First-principles data

| Crystal | Case | Functional | Remark | ¹¹⁵In quadrupolar coupling constant C_Q [MHz] |
|---|---|---|---|---|
| reduced-density amorphous InGaZnO4 (ρ = 4.75 g cm⁻³) | In atom (bonded to 6 O at 2.03 to 2.28 Å), defect-free, quenched sample 7 | LAK on r2SCAN geometries | such values missed their lab check, which had only other elements; a learned potential made the glass | -166 |